We ran r²SCAN on Na2CuCO7P (space group P21/m) and found that its average Bader volume of Na is 8.2 Å3, its average Bader volume of Cu is 8.2 Å3, its average Bader volume of C is 3.3 Å3, its average Bader volume of P is 2.8 Å3 and its average Bader volume of O is 15.7 Å3.
Measurements on ReP4 (Pbca) find a density of 6.6 g/cm³ (orthorhombic, 298 K, X-ray density). We ran r²SCAN on rhenium tetraphosphide (space group Pbca) and found that its energy above the convex hull is 0.0 meV atom⁻¹, its cohesive energy (E_coh) is 4.62 eV/atom, its volumetric mass density is 6.54 g/cc and its formation energy with SOC is -0.379 eV/atom.
When La5Au2C2 (space group Pbam) is calculated with r²SCAN, the n(C 2p) per atom summed over filled states is 3.0 and the occupied C 2p band centre relative to EF is -3.59 eV.
When BaTaSe3 (space group P21/c) is calculated with r2SCAN+rVV10, the electric field gradient Vzz at Ba is 8.85 ×10²¹ V/m², the quadrupole asymmetry parameter for barium is 0.84, the Ba NQCC (absolute value) is 50.5 MHz, the highest pure quadrupole resonance frequency of barium is 28.1 MHz, the electric field gradient Vzz at Ta is -12.7 ×10²¹ V/m² and the quadrupole asymmetry parameter for tantalum is 0.85.
We ran r²SCAN on Ir2Mg4B3 (space group C2/m) and found that its Drude plasma energy ħΩ_p is 4.09 eV, its vF,rms is 5.86 ×10⁵ m/s, its figure of merit ρ0λ is 18.0 ×10⁻¹⁶ Ω m², its lowest plasma frequency ωp is 3.31 eV, its maximum Drude plasma frequency is 4.57 eV and its ρ × λ (best axis) is 14.7 ×10⁻¹⁶ Ω m².
We ran r2SCAN+U on VSnTlF6 (space group P1) and found that its energy above the convex hull is 42 meV atom⁻¹, its volumetric mass density is 5.47 g/cc and its formation energy with SOC is -2.624 eV/atom.
When Ga2Ti6C (space group Fm-3m) is calculated with r²SCAN, the imaginary part of the interband dielectric function at 0.5 eV is 84, the imaginary part of the interband dielectric function at 0.75 eV is 35, the imaginary part of the interband dielectric function at 1 eV is 20, the imaginary part of the interband dielectric function at 1.25 eV is 19, the imaginary part of the interband dielectric function at 1.5 eV is 21 and the imaginary part of the interband dielectric function at 2 eV is 21.
We ran r²SCAN on ReCe2C2 (space group Pnma) and found that its average Bader volume of Ce is 19.5 Å3, its average Bader volume of Re is 20.7 Å3 and its average Bader volume of C is 13.5 Å3.
We ran r²SCAN on YMgZn2 (space group P63/mmc) and found that its formation energy is -0.35 eV/atom.
When NpS2Br2 (space group C2/m) is calculated with r2SCAN+rVV10, the energy above the convex hull is 33 meV atom⁻¹, the cohesive energy (E_coh) is 4.19 eV/atom, the volumetric mass density is 5.21 g/cc and the formation energy with SOC is -1.372 eV/atom.
We ran r²SCAN on Co4Nb3B7 (space group Cmcm) and found that its average Bader volume of Nb is 11.3 Å3, its average Bader volume of Co is 9.9 Å3 and its average Bader volume of B is 7.9 Å3.
When Mn3Sn2VP6O24 (space group R3) is calculated with r2SCAN+U shifted to the HSE06 gap, the index of refraction at 589 nm for light polarized perpendicular to the c-axis is 2.08 and the index of refraction along c at a wavelength of 589 nm is 2.06.
We ran r2SCAN+U on BaFePO4F2 (space group P21/c) and found that its volume dependence of the magnetic moment, ∂ln m/∂ln V is 0.03 and its bulk modulus (K) is 83.4 GPa.
When ZnAu11La (space group C2/m) is calculated with r²SCAN, the n(La 5d) per atom summed over filled states is 2.1, the occupied La 5d band centre relative to EF is -3.50 eV, the n(La 4f) per atom summed over filled states is 0.2, the occupied La 4f band centre relative to EF is -2.56 eV, the n(Au 5d) per atom summed over filled states is 9.7 and the occupied Au 5d band centre relative to EF is -4.50 eV.
When MnCa2S3 (space group Pnma) is calculated with r2SCAN shifted to the HSE06 gap, the E_onset (direct absorption, α = 1/μm) is 3.33 eV, the theoretical onset energy in excess of the band gap Eg is 0.30 eV, the E_onset (direct absorption, α = 10/μm) is 3.75 eV, the 589 nm absorption coefficient due to k-conserving transitions is 0.00 per μm and the theoretical maximum power conversion efficiency of a 0.5 μm thick solar cell from direct absorption is 1.9 %.
When AgNiZr (space group P4/nmm) is calculated with r²SCAN, the average volume per atom is 16.6 A^3/atom.